Calculated properties

Task: estimate the DFT-r2SCAN result for P on the O site in Al<sub>2</sub>MgO<sub>4</sub> spinel (Fd-3m).
Answer: Bader charge of the P atom in charge state +3 0.62 e, Bader charge of the P atom in charge state +1 -0.96 e, Bader charge of the P atom in charge state 0 -1.63 e and Bader charge of the P atom in charge state -1 -2.28 e